Computed values

Formula; Symmetry; Theory; Result
Fe2Si3; P-4c2, tetragonal; GGA-PBEsol; "lattice constant a 5.275 Å; unit-cell parameter c 8.377 Å; crystallographic density Dx 5.583 g/cc; mean distance to the closest neighbouring atom 2.198 Å; distance from silicon to the closest atom in its first coordination shell 2.182 Å; distance from Si to its farthest first-shell neighbor 2.422 Å"
GaBAsSb; R3m; PET-OMAD-S (machine-learned potential); volume per atom 19.6 Å^3/atom